DFT results

At the DFT-PBE level, tetragonal WGeSi in I4mm shows an incompressibility of 194 GPa. According to DFT (LDA), the (110) surface of B2 KCl in Pm-3m (7.9 Å film) has an electron affinity of 1.69 eV. In experiments on KCl (Fm-3m), the electron affinity is 0.4 eV. At the vdW-DF2 level, a (010) slab of orthorhombic CaCdS2O8 in Amm2 (3.5 Å thin film) (remark: doubtful: it includes the strain energy of another functional's geometry) shows a surface formation energy of 0.49 J/m2. At the DFT-PBE level, monoclinic IrRh5 in C2/m shows a min. internuclear distance of 2.701 Å. According to TPSS, In(Hg) (site 2 of 2) in rhombohedral HgZnTe2 in R3m (with 25% indium) has a theoretical highest occupied to lowest unoccupied eigenvalue gap of 0.000 eV. At the DFT (r2SCAN) level, NaAgO in F-43m (remark: doubtful: it includes the strain energy of another functional's geometry) shows a heat of formation of -0.64 eV/atom. According to DFT-PBE, a (010) slab of monoclinic Al4P2AsSb in Cm (4.1 Å thin film) has an electron affinity of 3.70 eV. At the PW91 level, orthorhombic Ni2GeSi in Pmm2 shows an electronic DOS in a window of about ±0.4 eV centered on the Fermi energy of 0.316 states/eV per atom.